GaAs (F4̄3m), Cu replacing Ga at a full screw dislocation, Burgers vector 1/2⟨110⟩, line along ⟨110⟩, core structure: glide set, reconstructed with a double period, one defect per 16.0 Å of line; HSE06 on r2SCAN geometries (remark: not checked against measurements); most stable charge state (at the core, Fermi level at mid-gap) 0.00 e; most stable charge state (in the bulk, Fermi level at mid-gap) -2 e; transition level above the bulk valence band (0/-2, at the core) 0.84 eV; transition level above the bulk valence band (0/-1, in the bulk) 0.12 eV; transition level above the bulk valence band (-1/-2, in the bulk) 0.49 eV
SiC (F4̄3m), V_Si at the C core of the Lomer edge dislocation, Burgers vector 1/2⟨110⟩, line along ⟨110⟩, glide plane (001), core structure: 5/7 ring, one defect per 12.3 Å of line; HSE06 on r2SCAN geometries (remark: not checked against measurements; the crystal between the cell's cores is strongly sheared; a neighbour fills the vacancy at the core or in the bulk); most stable charge state (at the core, Fermi level at mid-gap) 1 e; most stable charge state (in the bulk, Fermi level at mid-gap) 2 e; transition level above the bulk valence band (+1/0, at the core) 1.37 eV; transition level above the bulk valence band (+2/+1, in the bulk) 1.43 eV; transition level above the bulk valence band (+1/-1, in the bulk) 2.13 eV